1. Al<sub>2</sub>O<sub>3</sub>/Si(001), O atom (bonded to 2 Al at 1.70 to 1.71 Å with an angle of 137°; 6.1 Å from the defect's centre; 3.6 Å into the amorphous Al2O3 from the other interface) at an O vacancy (charge 0; 6.7 Å into the amorphous Al2O3 from the interface) in a stack: r2SCAN ΔSCF on HSE06 geometries (remark: atoms' shifts narrowly missed their lab check; one small model of the interface; includes a wider rearrangement of the stack) core-level O 1s binding-energy shift (relative to the mean line inside the amorphous Al2O3 without the defect) -1.71 eV
2. interstitial oxygen close to the interface between Al<sub>2</sub>O<sub>3</sub> and GaN(0001), 3.2 Å into the GaN from interface 1, the Ga face, (0001), of GaN against Al2O3, bonded to 4 Ga at charge +2, bonded to 2 Ga + 1 N at charge 0: HSE06 (remark: one site in one model; a metastable level; includes a wider rearrangement of the stack; the defect moves or rebonds away from this site; this method missed its lab check) transition level above valence band of GaN (+2/+1) 1.29 eV, transition level below conduction band of GaN (+2/+1) 1.92 eV, transition level above valence band of amorphous Al2O3 (+2/+1) 1.69 eV, transition level below conduction band of amorphous Al2O3 (+2/+1) 3.75 eV, transition level above valence band of GaN (+1/0) 1.09 eV, transition level below conduction band of GaN (+1/0) 2.13 eV
3. a-In-Ga-O (cation ratio In:Ga = 2:1), O atom (bonded to 2 In and 1 Ga; 2.99 Å from the defect) at an O vacancy holding one H (charge -1; as H on metal; the missing O was bonded to 4 In; nearest metals In at 2.1 Å, In at 2.2 Å, In at 2.3 Å, In at 2.4 Å and Ga at 2.7 Å): r²SCAN (remark: such values missed their lab check; a learned potential made the glass; it may ionize in a larger cell; metals trap two of the electrons, and in HSE06 such forms are almost never as stable as charge +1) quadrupole coupling C_Q of ¹⁷O 4.66 MHz, field-gradient asymmetry η 0.85
4. polar orthorhombic (Pca21) ZrO2 with Mg on 3.12% of the cation sites, compensating vacancies on 1.56% of the O sites and uncompensated vacancies on 3.12% of the O sites, stress-free, one quasi-random Zr31MgO61 cell: r²SCAN (remark: not checked against measurements) theoretical band gap (counting any defect levels) 1.57 eV
5. InN (P63mc) with S on 2.78% of the N sites (8.9×10²⁰ cm⁻³), periodic array of neutral dopants, at the undoped r2SCAN lattice, no spin-orbit coupling: HSE06 on r2SCAN geometries (remark: not checked against measurements) Fermi level above the conduction band edge (undoped host with as many electrons in jellium) 1.596 eV
6. wurtzite ZnS, stress-free, uniform polarization reversal through the layered hexagonal structure: r²SCAN (remark: not checked against measurements) switching barrier 348.9 meV per formula unit
7. reaction Ru(Me-amd)2(CO)2* → Ru(Me-amd)(CO)2* + Me-amd* on Ru(10-15) precovered with 5.9 NH per nm², 1.69 nm² cell, Me-amd: N,N'-dimethylacetamidinate: harmonic transition-state theory on RPBE//rev-vdW-DF2 (remark: the layer rearranges into a higher form than its reference, and a lower one may exist; the search may have missed a lower arrangement of the layer; may be too fast, as any rise to the separated fragments isn't counted; the reactant is unbound in this method, so this means little) log10 of the forward rate constant in s⁻¹ (200 °C) 11.4, log10 of the forward rate constant in s⁻¹ (300 °C) 11.7, log10 of the forward rate constant in s⁻¹ (400 °C) 11.8
8. NH<sub>2</sub>-terminated α-cristobalite SiO<sub>2</sub>(101) (4.9 NH<sub>2</sub>/nm²), band of the Si-N stretch of NH2 bonded to Hf and Si (2 modes per cell) at the reacting site after the step N-H* + HfCl4 → N-HfCl3* + HCl, simulation cell of 1.6 nm²: PBEsol (remark: not checked against measurements; one of several forms of this termination; the product may have lower forms; rough, from few k-points) infrared intensity (per cell, summed over both in-plane directions) 230 km/mol
9. gas-phase dissociation ScEt2(NH2) → ScEt2 + NH2: B2GP-PLYP-D3(BJ)//ωB97X-D3(BJ) (remark: not checked against measurements) bond dissociation energy at 0 K 4.48 eV
10. wurtzite BeO, fluorine–vacancy defect pair (F<sub>O</sub>–v<sub>Be</sub>), lowest-energy configuration for each charge state: r²SCAN (remark: the spin is unsure; not checked against measurements) lowest principal value of the elastic dipole (positive if it expands the crystal) (charge +1, Fermi level at the valence band top) -0.3 eV, middle principal value of the elastic dipole (positive if it expands the crystal) (charge +1, Fermi level at the valence band top) 3.5 eV, highest principal value of the elastic dipole (positive if it expands the crystal) (charge +1, Fermi level at the valence band top) 7.2 eV
11. cubic ordered ZnSe<sub>0.25</sub>S<sub>0.75</sub> (P-43m, No. 215), fluorine in an interstitial position, atomically ordered alloy: HSE06 (remark: a lower state may be missing; the host's gap may be too narrow; this method missed its lab check) transition level above valence band (+1/-1) 0.45 eV, transition level below conduction band (+1/-1) 2.59 eV
12. a-InGaZnO (In:Ga:Zn = 1:1:2), Ga atom (bonded to 4 O; 3.15 Å from the defect) at interstitial H (charge -1; as H on metal; nearest metals Zn at 1.6 Å, Zn at 1.9 Å, Ga at 2.5 Å, Zn at 2.6 Å and Ga at 3.0 Å): r²SCAN (remark: such values missed their lab check; a learned potential made the glass; usually not the lowest form at this charge) quadrupole coupling C_Q of ⁷¹Ga -7.2 MHz, field-gradient asymmetry η 0.75
13. the reaction H2O2* + Cl* → OOH* + HCl* on Ir(111) precovered with 7.8 Cl per nm², 1.03 nm² cell: harmonic transition-state theory on optB88-vdW//rev-vdW-DF2 (remark: the same calculation in rev-vdW-DF2 missed its lab check on clean surfaces' barriers; the layer rearranges into a higher form than its reference, and a lower one may exist; the barrier may be too high, as the path starts above the reactants' lowest state; the saddle has no imaginary mode on a rigid slab; the search may have missed a lower arrangement of the layer; the saddle is mainly another motion than the bond's breaking; may be too fast, as any rise to the separated fragments isn't counted; a reactant or product has no intact minimum) log10 of the forward rate constant in s⁻¹ (200 °C, per site at unit coverages) 0.4, log10 of the forward rate constant in s⁻¹ (300 °C, per site at unit coverages) 2.5, log10 of the forward rate constant in s⁻¹ (400 °C, per site at unit coverages) 3.9
14. monoclinic HfO<sub>2</sub> (P2<sub>1</sub>/c, No. 14), yttrium–zirconium defect pair (Y<sub>Hf</sub>–Zr<sub>Hf</sub>), charge +1, spin 1, about C1 symmetry, nucleus: Zr with 7 O at 2.00 to 2.27 Å, part of the defect, 3.65 Å from the atom with the most spin: r2SCAN on HSE06 geometries (remark: the sign means little, as η is near 1) quadrupole coupling eQVzz/h of ⁹¹Zr -27.3 MHz
15. reaction Ru(EtCp)2* + H* → Ru(EtCp)* + EtCpH* on Al/Ru-terminated RuAl(110), EtCpH: 1-ethylcyclopentadiene: harmonic transition-state theory on optB88-vdW//rev-vdW-DF2 (remark: the same calculation in rev-vdW-DF2 missed its lab check on barriers; the path may rise further; only an estimate, as no saddle converged) log10 of the forward rate constant in s⁻¹ (200 °C, per site at unit coverages) -7.0, log10 of the forward rate constant in s⁻¹ (300 °C, per site at unit coverages) -3.4, log10 of the forward rate constant in s⁻¹ (400 °C, per site at unit coverages) -0.9, log10 of the backward rate constant in s⁻¹ (300 °C, per site at unit coverages) -14.6
16. β-N<sub>4</sub>Si<sub>3</sub> (P6<sub>3</sub>/m, No. 176), arsenic substitutional on nitrogen, Wyckoff 6h (N), charge -2, As off-centre, without free-carrier scattering, 1e20 cm⁻³ defects, averaged over crystal directions: HSE06 (partly with r2SCAN force constants) + T-matrix and Boltzmann transport (remark: the same calculation in r2SCAN missed its lab check on dopants that give free carriers; may not be converged in the phonon mesh; this method makes the pure crystal's conductivity far too high) lattice thermal conductivity at 300 K (with only the defect's mass change) 99.7 W/(m K)
17. amorphous In-Ga-Zn oxide (In:Ga:Zn = 10:1:1), O atom (bonded to 2 In and 1 Ga at 1.88 to 2.25 Å), defect-free, quenched sample 6: HSE06 on r2SCAN geometries (remark: such values missed their lab check; a learned potential made the glass) quadrupole coupling C_Q of ¹⁷O 4.74 MHz
18. WF<sub>6</sub>/GaAs(110)-(OH,H) with one OH on every top Ga and one H on every top As, coverage 0.74 per nm², reacted: WOF6 (with O from the surface, on Ga): RPBE-D3//r2SCAN+rVV10 (remark: not checked against measurements; the surface is metastable, as it has a lower form; other products may be lower) reactive adsorption energy from the gas (negative if exothermic) -0.94 eV
19. AlN, gallium–silicon defect pair (Ga<sub>Al</sub>–Si<sub>Al</sub>), charge +1, C1 symmetry, atom: the defect's Si, with 4 N as neighbours: PBEsol at r2SCAN's lattice single-atom (Einstein) wavenumber (stiffest axis, with all other atoms held) 550 cm-1
20. 4H-SiC (P63mc), S on C's site next to a vacancy of C, on the hexagonal site of C and the quasi-cubic site of C, net spin 0 μB at charge +2 and 1 μB at charge +1: HISS (remark: from an extrapolated curve; such barriers missed their lab check, and real ones can be far lower) classical capture barrier from the configuration-coordinate curves (electron capture at charge +2) 0.46 eV
21. rock salt GaN with Zn on 12.5% of the cation sites and W on 4.17% of the cation sites, stress-free, one quasi-random Ga40Zn6W2N48 cell: r2SCAN+rVV10 (remark: this method missed its lab check) energy relative to the wurtzite phase 733.6 meV per formula unit
22. amorphous Ga-Zn oxide (Ga:Zn = 1:2), O atom (bonded to 1 Ga and 3 Zn; 2.93 Å from the defect) at an O vacancy (charge 0; the missing O was bonded to 4 Zn; nearest metals Zn at 1.7 Å, Zn at 1.8 Å, Zn at 2.0 Å, Zn at 3.1 Å and Zn at 3.3 Å): r²SCAN (remark: such values missed their lab check; a learned potential made the glass) quadrupole coupling C_Q of ¹⁷O 4.19 MHz, field-gradient asymmetry η 0.42
23. bare diamond(100) with an (2×1) reconstruction of symmetric dimers, O atom (bonded to C, and to C of the surface) of intact adsorbed acetic acid, at a coverage of 0.99/nm²: r2SCAN+rVV10 (remark: a lower magnetic state wasn't used; at best metastable, as a reacted form is lower) bond length O-C 1.49 Å, bond length O-C (to the surface) 1.43 Å, height above the adsorbate-free surface's top heavy atom 1.6 Å
24. H<sub>2</sub>O<sub>2</sub>-mediated Ge–O bond scission in the GeO<sub>2</sub> model cluster Ge(OGeH<sub>3</sub>)(OH)<sub>2</sub>-OGeH<sub>3</sub> in water without cleavage of the etchant's O–O bond, 3 extra explicit H2O, [etchant] = 1 M, associative pathway: ωB97M-V/C-PCM//B3LYP-D4 (remark: this method missed its lab check) Gibbs energy of the first transition state relative to the separated reactants (Ge-O forms and H transfer, 25 °C) 54.3 kJ/mol, Gibbs energy of the first intermediate relative to the separated reactants (adduct, 25 °C) 46.6 kJ/mol, Gibbs energy of the second transition state relative to the separated reactants (H transfer, 25 °C) 57.5 kJ/mol, Gibbs energy of the third transition state relative to the separated reactants (Ge-O breaks, 25 °C) 41.0 kJ/mol
25. reaction Sc(CH3C(O)CHC(CH2)O)(acac)2* → Sc(acac)2* + CH3C(O)CHC(CH2)O* on Sc/Si-terminated ScSi(010) (axes c < a < b), acac: acetylacetonate: RPBE//rev-vdW-DF2 (remark: this method puts whole depositions too far uphill) reaction energy (each species adsorbed separately) -1.01 eV
26. amorphous Al2O3 with 7.2 OH per nm², C atom (bonded to 3 H and C; one of 12 alike) of intact adsorbed Hf(OtBu)4, coverage 0.45 per nm²: HSE06 ΔSCF on r2SCAN+rVV10 geometries (remark: its lab check passed, but had no case like this; one small patch, and a learned potential made the glass; the surface is metastable, as it has a lower form; partly dissociated, with a bond stretched by over 18%; a bond of the surface opens) core-level C 1s binding energy (from the vacuum level of the adsorbate-free surface, calibrated to one measured line) 289.54 eV
27. distorted form of the adsorbate-free c-TaN(100) surface, C atom (bonded to 3 H and Al) of intact adsorbed AlMe2Cl, at a coverage of 0.65/nm²: RPBE ΔSCF on r2SCAN+rVV10 geometries (remark: not checked against measurements; the thin slab distorts; the surface is metastable, as it has a lower form; the slab is probably too thin, so it may be 0.4 eV off; the hole is probably overscreened in this small cell) core-level C 1s binding-energy shift (relative to C bonded to 3 H and Al in gaseous AlMe2Cl, after adding the adsorbate-free surface's work function) -2.07 eV
28. InGaZnO<sub>4</sub> with an amorphous structure, reaction In-O + H2S → In-SH + H-O of one molecule with one In-O bond, reaction at one typical 2.13 Å bond, where the attacked In has 6 O ligands and the departing O binds 1 Ga and 2 In at 98° and 136° to that bond: r2SCAN+rVV10 (remark: a learned potential made the glass; other bonds change too; the molecule falls apart with no barrier) zero-point correction to the reaction energy (from the free gas and the empty glass) 0.19 eV
29. COOH on Al-terminated NiAl(100): rev-vdW-DF2 (remark: this method missed its lab check) formation energy (against H2O(g), CH4(g) and H2(g)) 0.36 eV
30. layered hexagonal phase of AlN containing magnesium at 6.25% and tungsten at 2.08% of the cation sites, constrained to stay flat, zero stress, one Al<sub>44</sub>Mg<sub>3</sub>WN<sub>48</sub> special quasirandom structure (SQS): PBEsol (remark: not checked against measurements) energy relative to the wurtzite phase 139.4 meV per formula unit
31. the reaction SiH4* + I* → SiH3* + HI* on Si-terminated Mo3Si(110) precovered with 5.9 I per nm², 1.35 nm² cell: harmonic transition-state theory on optB88-vdW//rev-vdW-DF2 (remark: the same calculation in rev-vdW-DF2 missed its lab check on clean surfaces' barriers; an adsorbed state may be short-lived) log10 of the backward rate constant in s⁻¹ (300 °C, per site at unit coverages) 6.3
32. CCC on the (101) face of Al/Cu-terminated θ-CuAl<sub>2</sub>: rev-vdW-DF2 (remark: the surface itself rearranges) shortest bond from adsorbate C to surface Al 1.96 Å, shortest bond from adsorbate C to surface Cu 2.10 Å, longest C-C bond length within the adsorbate 1.37 Å